{"compound": "a-SiO₂ with a surface OH coverage of 4.1 per nm²", "system": "reaction [CH3O3S]* + HfCp(NMe2)3 → NMe2* + [CH3O3S]Hf(C5H5)(NMe2)2 (HfCp(NMe2)3 = (cyclopentadienyl)tris(dimethylamido)hafnium) at a full inhibitor layer of methanesulfonic acid (bound by MeSO3H + OH* → CH3SO3* + H2O; 3.4 per nm²), less one molecule per cell,, in-plane cell area 1.45 nm², pressure of the gas 10 Pa", "method": "transition-state theory on HSE06-D3(BJ)//r2SCAN+rVV10", "remark": "not checked against measurements; one patch of a glass that a learned potential made; the slab has a lower form; with estimated vibrations", "log10 of the net rate per site in s⁻¹ at 150 °C, ignoring competing reactions": -8.3, "log10 of the net rate per site in s⁻¹ at 250 °C, ignoring competing reactions": -8.0, "log10 of the net rate per site in s⁻¹ at 350 °C, ignoring competing reactions": -7.8}